Calculated properties

Q: What does ωB97M-V//r2SCAN+rVV10 give for SiH2I2 on clean α-Al2O3(0001) (0.73 intact molecules per nm²) (remark: not checked against measurements; at best metastable, as a reacted form is lower in r2SCAN+rVV10)?
A: The adsorbate binding energy Eb (more negative = stronger binding) is -1.30 eV.

Q: What does HSE06-D3//r2SCAN+rVV10 give for CO2 adsorbed on fluorinated β-Ga2O3(010), with 2.9 terminal F and 8.7 bridging F per nm² (coverage 0.73 per nm², intact) (remark: not checked against measurements; the surface is metastable, as it has a lower form)?
A: The adsorbate binding energy Eb (more negative = stronger binding) is -0.53 eV.

Task: estimate the rev-vdW-DF2//r2SCAN+rVV10 result for HfI4/a-SiO2 with 4.1 surface OH groups per nm² (0.69 intact molecules per nm²) (remark: the same calculation in r2SCAN+rVV10 missed its lab check; one small patch, and a learned potential made the glass; the surface is metastable, as it has a lower form).
Answer: adsorbate binding energy Eb (more negative = stronger binding) -1.10 eV

Task: estimate the RPBE-D3//r2SCAN+rVV10 result for TiCl4 adsorbed on fluorinated rutile TiO2(110), with 5.2 terminal F and 5.2 bridging F per nm² (coverage 0.87 per nm², intact) (remark: not checked against measurements; depends on the slab's thickness; the surface is metastable, as it has a lower form).
Answer: adsorbate binding energy Eb (more negative = stronger binding) -0.36 eV

Task: estimate the RPBE//rev-vdW-DF2 result for Mo(N(CH3)2)4 adsorbed on Mo(111) (remark: the same calculation in rev-vdW-DF2 missed its lab check).
Answer: adsorption energy ΔE_ads (exothermic negative) -0.41 eV and formation energy relative to Mo(s), CH4(g), NH3(g) and H2(g) 10.52 eV

Task: estimate the RPBE-D3//r2SCAN+rVV10 result for MoO2Cl2 on amorphous HfO2 (6.7 F per nm²) (0.84 intact molecules per nm²) (remark: not checked against measurements; one small patch, and a learned potential made the glass; the surface is metastable, as it has a lower form; at best metastable, as a reacted form is lower in r2SCAN+rVV10).
Answer: adsorbate binding energy Eb (more negative = stronger binding) -0.90 eV

Q: What does RPA@PBEsol//r2SCAN+rVV10 give for NH3 adsorbed on bare monoclinic ZrO2(-111) (coverage 0.75 per nm², intact) (remark: not checked against measurements)?
A: The adsorbate binding energy Eb (more negative = stronger binding) is -1.23 eV.

Task: estimate the RPBE//rev-vdW-DF2 result for SiH2F2 adsorbed on Si-terminated IrSi(011) (axes b < a < c) (remark: the same calculation in rev-vdW-DF2 missed its lab check; some starts fell apart, so it may be short-lived).
Answer: adsorption energy ΔE_ads (exothermic negative) 0.12 eV and formation energy relative to HF(g), SiH4(g) and H2(g) -2.10 eV